compound  symmetry  functional  magnetization M [μB/atom]
YRhO$_3$  Pnma, orthorhombic  r²SCAN  0.0
YSc$_4$SbAs$_4$  I4/m, tetragonal  r²SCAN  0.0